MoIrCo3Ni3 [P-4m2], Al substituting for Ni (next to 4 Co, 4 Ir and 4 Ni), 1 in 12; r2SCAN (remark: doubtful); total spin moment ms of the cell: 22.75 μ_B
AgCrTiS4 [I2_12_12_1], neutral missing Ag atom, 28-site supercell; r2SCAN (remark: doubtful: the moment doesn't fit the electron count, so bands are partly filled on this k-mesh); total spin moment ms of the cell: 11.56 μ_B; largest local magnetic moment (spin contribution): 2.900 μ_B
RhCo3N [Pm-3m], neutral missing N atom, 40-site supercell; r2SCAN (remark: doubtful); total spin moment ms of the cell: 52.84 μ_B
ordered W0.25Mo0.75SSe [Imm2], Fe-for-Mo substitution (next to 3 S and 3 Se), sublattice concentration 1/6; rVV10; total spin moment ms of the cell: 2 μ_B; largest local magnetic moment (spin contribution): 1.893 μ_B
SrPbTi2O6 [P-1], neutral interstitial Li atom, 40-site supercell; HSE06 (remark: doubtful); total spin moment ms of the cell: 0.000 μ_B; largest local magnetic moment (spin contribution): 0.071 μ_B
Ba2ZnN2 [I4/mmm], neutral O interstitial, 25-atom cell; r²SCAN+rVV10; total spin moment ms of the cell: 2 μ_B; largest local magnetic moment (spin contribution): 0.266 μ_B
BaCu2O2 [I4_1/amd], Ti-for-Ba substitution, with 10% titanium; PBEsol (remark: doubtful: the moment doesn't fit the electron count, so bands are partly filled on this k-mesh); total spin moment ms of the cell: 0.889 μ_B; largest local magnetic moment (spin contribution): 0.549 μ_B
Be2H4BNO3F2 [R3], Sn-for-B substitution, sublattice concentration 1/4; LDA; total spin moment ms of the cell: 1 μ_B; largest local magnetic moment (spin contribution): 0.272 μ_B
BaRuPtO6 [P312], neutral interstitial Cu atom, 27-site supercell; HSE06; total spin moment ms of the cell: 9 μ_B; largest local magnetic moment (spin contribution): 1.710 μ_B
LiMnPO4 (lithium manganese phosphate) [Cmcm], Fe-for-Mn substitution, sublattice concentration 1/4; BEEF-vdW (remark: not the ground state); total spin moment ms of the cell: 19 μ_B; largest local magnetic moment (spin contribution): 4.538 μ_B
VW2TaS8 [P3m1], neutral missing W atom (site 2 of 2), 36-site supercell; PBEsol (remark: doubtful); total spin moment ms of the cell: 2.655 μ_B
delafossite CuGaO2 [R-3m], Mn substituting for Cu, 25% Mn; PBEsol; total spin moment ms of the cell: 4.032 μ_B; largest local magnetic moment (spin contribution): 3.386 μ_B